Computed values

r2SCAN+rVV10 predicts that a slab of Pca2_1 Hf$_{0.5}$Zr$_{0.5}$O$_2$(111) in contact on both sides with the (111) surface of short-circuited rhodium electrodes (6 cation planes thick, ordered alloy, fcc Rh strained to fit the film, abrupt single-domain model, polarization counted from cubic fluorite, with 1/2 N added for each outermost cation at its top interface, polarized toward the top interface, planes counted from the interface that the polarization points away from) (remark: not checked against measurements) has a PDOS of cation plane 1 at the Fermi level of 0.053 per eV per cation, a PDOS of cation plane 2 at the Fermi level of 0.0030 per eV per cation, a PDOS of cation plane 3 at the Fermi level of 0.00014 per eV per cation, a PDOS of cation plane 4 at the Fermi level of 0.00013 per eV per cation, a PDOS of cation plane 5 at the Fermi level of 0.0025 per eV per cation and a PDOS of cation plane 6 at the Fermi level of 0.042 per eV per cation. r2SCAN meta-GGA gives an O atom (bonded to 2 Ga and 1 Zn; 2.90 Å from the defect) at interstitial H (charge +1; as a hydroxyl; nearest metals Ga at 2.3 Å, Ga at 2.4 Å, Ga at 2.6 Å, Ga at 3.3 Å and Ga at 3.3 Å) in a-GaZnO (Ga:Zn = 2:1) (remark: such values missed their lab check; a learned potential made the glass) a nuclear quadrupole coupling constant C_Q of ¹⁷O of 6.00 MHz and an electric-field-gradient (EFG) asymmetry η of 0.50. PBEsol ΔSCF on r2SCAN+rVV10 geometries gives a surface Pd atom (bonded to H and 9 Pd; level with the adsorbate-free surface's top heavy atom; one of 8 alike) beside reacted Si2H6 (split into 2 × SiH (on Pd) and 4 × H (on Pd)) on bare Pd(111) surface (θ = 0.95 nm⁻²) (remark: its lab check passed, but had no case like this; other products may be lower) a binding energy of the Pd 3d5/2 photoemission line (zero at the Fermi level, calibrated using one measured line) of 335.05 eV and a Pd 3d5/2 relative binding energy (substrate line set to zero) of -0.04 eV. PBEsol on r2SCAN geometries predicts that Zn replacing Si in ruthenium monosilicide (Pm$\bar{3}$m, cubic) (remark: not checked against measurements; may not be converged with the cell's size) has a defect formation energy of dissolved Zn, chemical potentials fixed by bulk Zn and bulk Si of 0.46 eV.